{"formula": "LiCr3O8", "sg": "#146", "xc": "r2SCAN", "formation energy [eV atom⁻¹]": -1.95}
{"formula": "strontium nickel niobate", "sg": "#164", "xc": "r2SCAN+U", "V/N [A^3/atom]": 12.8}
{"formula": "SiC3H9Cl", "sg": "P21/m", "xc": "r2SCAN+D4", "density ρ [g/cm3]": 1.17, "decomposition energy ΔEd (compound minus competing phases) [meV atom⁻¹]": 10}
{"formula": "K3Cu2O4", "sg": "#63", "xc": "HSE06", "theoretical minimum direct band gap [eV]": 2.26, "density ρ [g/cm3]": 3.40}
{"formula": "Ni5In2Si4O16", "sg": "#12", "xc": "r2SCAN+U", "theoretical minimum direct band gap [eV]": 3.06}
{"formula": "NaBC", "sg": "P63/mmc", "xc": "r2SCAN", "high-frequency dielectric constant": 7.79}
{"formula": "BaAg2Se2", "sg": "#164", "xc": "r2SCAN", "density ρ [g/cm3]": 6.35, "decomposition energy ΔEd (compound minus competing phases) [meV atom⁻¹]": 11, "cohesive energy (E_coh) [eV atom⁻¹]": 3.61}
{"formula": "LuSCl", "sg": "#59", "case": "orbitals: Cl Lu S", "xc": "r2SCAN+rVV10", "S s contribution to the monolayer valence band maximum [%]": 0.0, "relative S-p weight at the valence band edge of the isolated layer [%]": 81, "monolayer CBM Cl(s) fraction [%]": 0.0, "relative Cl-p weight at the conduction band edge of the isolated layer [%]": 5, "monolayer CBM Lu(s) fraction [%]": 12, "proportion of lutetium d states at the conduction-band edge of an isolated monolayer [%]": 73}